DFT results

| Formula | Symmetry | System | Functional | Remark | Highest stable defect charge state [e] | Minimum stable charge state [e] |
|---|---|---|---|---|---|---|
| ordered AlSb₀.₁₂₅As₀.₈₇₅ | F4̄3m | chromium incorporated on the aluminum sublattice, ordered alloy, 16e Wyckoff site, mixed As3Sb1 coordination shell, average bond length 2.49 Å | r2SCAN with HSE06 band edges | this method missed its lab check | 1 | -1 |
| ordered Hf₀.₅Zr₀.₅O₂ | Cmmm | rhodium incorporated on the zirconium sublattice | r2SCAN with HSE06 band edges | a further charge may be stable | 2 | -5 |